DFT results

Ag substituting for Cu at the Σ5 (210)[001] symmetric tilt grain boundary in fcc Cu, one Ag atom per 0.14 nm² of boundary, pulled along its normal at 0 K with the lateral lattice held, 30-site bicrystal 3.6 Å across at its narrowest with boundaries 12 Å apart, strain counted from the clean bicrystal's length, tension positive | RPBE (remark: not fully relaxed) | normal stress (at 18.75% strain) 7.8 GPa | normal stress (at 19.5% strain) 6.7 GPa | normal stress (at 21% strain) 7.7 GPa